Simulation summary

DFT (r2SCAN) predicts that AlZrTaO6 (space group P321) has a ΔH_f of -3.35 eV/atom.
hybrid DFT (HSE06) gives Ag2In2Se3S (space group C2) a theoretical minimum direct band gap of 1.17 eV.
DFT (r2SCAN) gives Co5 Mn1 Pt4 (space group P-1, no. 2) a ρ of 14.27 g cm⁻³, an E_coh of 5.16 eV/atom and an electronic density of states at the Fermi level N(E_F) of 0.494 per eV per atom.
DFT (r2SCAN) gives CuReO4 (space group Fd-3m) an energy above the convex hull of competing phases of 48 meV per atom.
band alignment in G0W0 (on r2SCAN's bands) gives a (11-20) slab of moissanite-6H (SiC) a G0W0 ionization potential of the most stable surface of 7.04 eV and a G0W0 electron affinity of 3.78 eV. As measured, SiC (6H, P63mc) has an electron affinity of 3.8 eV. As measured, SiC (phase not stated) has an ionisation energy of 6.5 eV (approximate value).
DFT (r2SCAN) gives C5 Cr1 Ta5 W1 (space group I4mm, no. 107) an atomic volume of 11.6 Å3/atom.
DFT (r2SCAN) gives a (01-12) slab of delafossite CuTaN2 an E_vac − E_VBM of 5.00 eV.
r2SCAN+rVV10 gives Ba3BiO5 (space group C2/m) an atomic volume of 19.4 Å3/atom.